DFT results

Formula & Space group & System & expt. & Functional & Result \\
\hline
BLaO3 & Cc, monoclinic & - & BLaO3 (high-temperature monoclinic, P21/m): density = 5.06 g/cm³ (directly measured density) & r²SCAN & density 4.75 g/cm³; energy above competing phases 40 meV/atom; cohesive energy 7.03 eV/atom \\
Sn3SeS2 & Pnma & temperature: 900, bands: hse06, carriers: electrons, doping: 19 & - & phonons at Γ and the response to a field (r2SCAN+rVV10) & static permittivity, as AMSET was given it 28.6; polar phonon's effective energy 28 meV \\
AgZn2BO4 & I-42m & - & - & r²SCAN & magnetic moment 0.00 μB/atom \\
Ni2ZnIn intermetallic & Fm-3m, cubic & spin-orbit: if heavy & - & r2SCAN with the coupling to phonons & Sommerfeld coefficient γ in r2SCAN, with any correction for spin-orbit coupling 6.67 mJ/(mol K²) \\
Ge2O7Y2 & C2/m, monoclinic & - & - & r²SCAN & shear modulus 50 GPa; Young's modulus 133 GPa \\
AsCaCo7Hf5Sb7TaTi & R3m, rhombohedral & - & - & r²SCAN & shear modulus 75 GPa; Young's modulus 187 GPa \\
Cu2Ta4O11 & P21 & - & - & r2SCAN+U & calculated least direct gap 1.71 eV \\
NiPd3O8 & P4332 & (110) surface, no spin & - & r²SCAN & surface energy 1.90 J/m2 \\